Calculated properties

BEEF-vdW gives Zn3Hg2Se4Te in #160 a min. optical phonon freq. at Γ (imag. as negative) of 15.58 1/cm. revM06 predicts that AlGaB2P4 in #38 has a computed bandgap energy of 2.68 eV. PET-OMat-S (machine-learned potential) gives KLiPdCl6 in P312 a formation enthalpy of -1.26 eV/atom. rigid-ion Morse (force field) gives SnGeO4 in Pmmm (+4.5% uniaxial strain along [100], other dimensions held) a min. optical phonon freq. at Γ (imag. as negative) of -79.07 1/cm. r2SCAN+D3(BJ) predicts that wolframite-type TaScO4 in #13 (+2% uniaxial strain along [100]) has a total (electronic + ionic) dielectric constant of 22.1. HSE06 gives AuCu3O2 in P2 a volume of 14.2 Å³/atom. GGA-PBEsol gives PbMn3 in #194 a bulk modulus K of 133 GPa. GGA-PBEsol predicts that ordered Sn0.125Ge0.75Si0.125 in #160 has a computed bandgap energy of 0.00 eV.